First-principles data

Q: What does AMSET without the carriers' screening of phonons (r2SCAN's bands fitted to HSE06's, with spin-orbit coupling) give for α-GeSe (space group #62) (temperature: 300, bands: hse06, carriers: holes, doping: 19)?
A: The AMSET-calculated hole mobility μ_h at 300 K is 34 cm²/Vs, the μ_h (AMSET, 300 K, second-best axis) is 26 cm²/Vs, the relative contribution of polar optical phonons to hole scattering in the pure crystal at 300 K is 91 %, the polar optical phonon scattering rate of holes in the pure crystal at 300 K is 50.3 per ps, the hole mobility at p = 10¹⁹ cm⁻³ and 300 K (AMSET) is 25 cm²/Vs and the hole conductivity σ_p from AMSET (10¹⁹ holes/cm³, 300 K) is 41 S/cm.
As measured, GeSe (Pnma) has a hole mobility of 60 cm²/(V s) (orthorhombic).

Q: What does r2SCAN+U give for rhombohedral Bi2FeGaO6 (space group #146)?
A: The magnetic moment per atom is 0.00 Bohr magnetons per atom.